Simulation summary

When CaLaIr [No. 107] is calculated with DFT (PBEsol), the resistivity ρ at 300 K is 34.5 micro-ohm cm.